Simulation summary

- the reaction CH2C(O)CHCO* → CH2C(CH)O* + CO* on Rh(111): harmonic transition-state theory on RPBE//rev-vdW-DF2 log10 of the forward rate constant in s⁻¹ (200 °C) 7.7, log10 of the forward rate constant in s⁻¹ (300 °C) 8.8, log10 of the forward rate constant in s⁻¹ (400 °C) 9.6, log10 of the backward rate constant in s⁻¹ (300 °C, per site at unit coverages) 3.4
- hydrogen interstitial close to the amorphous SiO$_2$/amorphous InGaZnO$_4$ interface, distance to interface 2 = 0.3 Å, in a-SiO$_2$, CN(O) = 1 at q = +1, CN(In) = 1 and CN(Zn) = 1 at q = -1: HSE (remark: one site in one model; the H stays a proton, with its electrons on the stack's own atoms; a charge may be bound only by the small cell) net spin moment (charge state 0) 1 μB, length of the H atom's shortest bond, to O (charge state 0) 0.977 Å, intrinsic atomic orbital (IAO) charge of the H atom (charge state 0) 0.36 e, largest Hirshfeld spin of one atom, on In (charge state 0) 0.30 μB
- cyclo[C(CH$_2$CH$_3$)CH$_2$CH$_2$CHCHCH]* → cyclo[C(CH$_2$CH$_3$)CH$_2$CHCHCHCH]* + H* on Mo(321): harmonic transition-state theory on rev-vdW-DF2 (remark: this method missed its lab check on barriers) log10 of the forward rate constant in s⁻¹ (200 °C) 9.8, log10 of the forward rate constant in s⁻¹ (300 °C) 10.4, log10 of the forward rate constant in s⁻¹ (400 °C) 10.9, log10 of the backward rate constant in s⁻¹ (300 °C, per site at unit coverages) 4.4, log10 of the reaction probability per collision from the gas (300 °C) 0.0
- bare β-Ga$_2$O$_3$ (010) surface, surface Ga atom (bonded to 3 O, and to O of the adsorbate; 0.1 Å below the adsorbate-free surface's top heavy atom; Ga-O 1.81 to 1.87 Å, Ga-adsorbate O 1.87 Å) beside reacted acetic acid (split into C2H3O2 (on Ga) and H (on O)), adsorption density 0.73 nm⁻²: PBEsol ΔSCF on r²SCAN+rVV10 geometries (remark: its lab check passed, but had no case like this; the surface is metastable, as it has a lower form; its calibration, in a metal, may not carry over; other products may be lower) core-level Ga 2p3/2 binding energy (from the vacuum level of the adsorbate-free surface, calibrated to one measured line) 1123.66 eV